r2SCAN ΔSCF on r2SCAN+rVV10 geometries run on p(2×2)-O/Ir(111) (0.25 ML, fcc hollow), surface Ir atom (bonded to 9 Ir, and to C of the adsorbate; 1.2 Å below the adsorbate-free surface's top heavy atom) beside the adsorbed product of the step Pt(MeCp)Me3 → C9H15Pt* + H* (Pt(MeCp)Me3 dissociates at a C-H bond of the ring's methyl), adsorbate coverage of 0.98 per nm² (remark: its lab check passed, but had no case like this; the product may have lower forms) finished: core-level Ir 4f7/2 binding energy (from the Fermi level, calibrated to one measured line) = 60.35 eV, core-level Ir 4f7/2 binding-energy shift (relative to the substrate's own line) = -0.46 eV, initial-state part of the Ir 4f7/2 shift (relative to the substrate's own line) = -0.55 eV, final-state (screening) part of the Ir 4f7/2 shift (relative to the substrate's own line) = 0.09 eV